According to HSE06 hybrid DFT, AcAs (space group Fm-3m) has a theoretical Eg of 0.4 eV.

According to r2SCAN meta-GGA, Zr₃Ir₃SiP₂ (space group P-62m) has a volume of 16 Å3/atom.

According to r2SCAN+U, Mg13Mn14O42 (space group R-3) has a maximum magnetic moment on an individual atom of 2.62 μB, a magnetization of 0.69 T, an absolute value of the spin polarization at EF of 100 % and a ferromagnetic stabilization energy relative to the lowest competing magnetic order of 10 meV per magnetic atom.

According to r2SCAN meta-GGA, the (013) surface of Hf2Se3 (space group Fddd) has a workfunction of 3.8 eV.